DFT results

When AgCr2O8Sc (#119) is calculated with r2SCAN meta-GGA, the maximum thickness-shear electromechanical coupling coefficient k² is 4.3 %, the maximum effective transverse piezoelectric stress constant of a clamped thin film is 0.55 C/m² and the highest figure of merit for piezoelectric energy harvesting is 2.0 GPa.

We ran HSE06+SOC on conduction-band electrons in O5Pb2Te (#15) and found that its Seebeck coefficient at 300 K and a carrier concentration of 1e+18 cm⁻³ is -449 μV K⁻¹, its Seebeck coefficient at 300 K and a carrier concentration of 1e+19 cm⁻³ is -256 μV K⁻¹, its Seebeck coefficient at 300 K and a carrier concentration of 1e+20 cm⁻³ is -95 μV K⁻¹ and its Seebeck coefficient at 300 K and a carrier concentration of 1e+21 cm⁻³ is -36 μV K⁻¹.

When holes in Sr2MoO5 (P1) is calculated with r2SCAN+SOC (remark: The holes are so heavy that they may hop rather than move in bands, which the calculation assumes), the Seebeck coefficient at 900 K and a carrier concentration of 1e+18 cm⁻³ is 856 μV K⁻¹, the Seebeck coefficient at 900 K and a carrier concentration of 1e+19 cm⁻³ is 657 μV K⁻¹, the Seebeck coefficient at 900 K and a carrier concentration of 1e+20 cm⁻³ is 459 μV K⁻¹ and the Seebeck coefficient at 900 K and a carrier concentration of 1e+21 cm⁻³ is 260 μV K⁻¹.

When CsP7 (#57) (T = 600 K) is calculated with r2SCAN+rVV10, the v_median of heat carriers along the axis of largest κ is 1.3 km s⁻¹ and the median lifetime of heat-carrying phonons along the direction of highest thermal conductivity is 1.6 ps.

We ran r2SCAN meta-GGA on Ba5O6Sr (#12) and found that its heat capacity per unit mass at constant volume and 298 K is 0.321 kJ/(kg K).

We ran r2SCAN meta-GGA on MgAl10O16 (R3m) and found that its frequency ω of the strongest infrared-active mode is 489 1/cm, its IR intensity of the most intense mode is 3617 km/mol, its ΣI_IR is 20413 km/mol and its max. polar LO freq. is 927 1/cm.

We ran r2SCAN meta-GGA on BaInO4Y (#14) and found that its frequency ω of the strongest infrared-active mode is 294 1/cm, its IR intensity of the most intense mode is 922 km/mol, its ΣI_IR is 5326 km/mol and its max. polar LO freq. is 647 1/cm.

When arsenopyrite-type P2Rh is calculated with r2SCAN+SOC (remark: The undoped crystal's own electrons and holes change the coefficient by 10 μV/K or more up to 10¹⁹ per cm³ at 600 K and up to 10¹⁹ at 900 K, and the second set's often at heavier doping and lower temperature too. Those values hang on the gap, and on giving electrons and holes the same relaxation time. r2SCAN usually makes a gap too narrow. HSE06 gives these bands a gap of 0.81 eV), the electrical conductivity divided by relaxation time (undoped, third-best conducting axis, 300 K) is 0.00050 ×10¹⁸ per Ω m s, the electrical conductivity divided by relaxation time (undoped, third-best conducting axis, 600 K) is 0.13 ×10¹⁸ per Ω m s and the electrical conductivity divided by relaxation time (undoped, third-best conducting axis, 900 K) is 1.1 ×10¹⁸ per Ω m s.

We ran HSE06+SOC on electrons in Sr(OH)I (Pnma) and found that its Seebeck coefficient at 900 K and a carrier concentration of 1e+18 cm⁻³ is -490 μV K⁻¹, its Seebeck coefficient at 900 K and a carrier concentration of 1e+19 cm⁻³ is -295 μV K⁻¹ and its Seebeck coefficient at 900 K and a carrier concentration of 1e+20 cm⁻³ is -128 μV K⁻¹.

We ran r2SCAN+U on Ca2NbWO6 (P21/c) and found that its Ca RMS displacement per axis at 0 K is 0.049 Å, its Nb RMS displacement per axis at 0 K is 0.031 Å, its W RMS displacement per axis at 0 K is 0.026 Å and its O RMS displacement per axis at 0 K is 0.057 Å.

We ran r2SCAN and r2SCAN+rVV10 on DyCo(CN)6·4H2O (#63) and found that its total (electronic + ionic) dielectric constant is 4.6.

When F4Nb (#139) is calculated with r2SCAN+rVV10 and HSE06, the frequency ω of the strongest infrared-active mode is 489 1/cm, the IR intensity of the most intense mode is 1306 km/mol, the ΣI_IR is 2324 km/mol and the max. polar LO freq. is 767 1/cm.

We ran r2SCAN meta-GGA on Fe2RbS3 (#63) (T = 300 K) and found that its median velocity of phonons carrying heat along the worst-conducting direction is 1.1 km s⁻¹ and its median τ of heat-carrying phonons along the direction of lowest κ is 10 ps.

When Al2MgN4Si (#121) (T = 300 K) is calculated with r2SCAN meta-GGA, the a-axis κph within one 100 nm crystallite is 51 W/(m K), the b-axis κph within one 100 nm crystallite is 51 W/(m K) and the κL along c in a single 100 nm grain is 48 W/(m K).

We ran r2SCAN meta-GGA on SSc2 (#129) and found that its Sc–S nearest-neighbor distance is 2.54 Å.

When ZrGa (I41/amd) is calculated with r2SCAN meta-GGA, the high-energy cut-off of the phonon spectrum is 32 meV.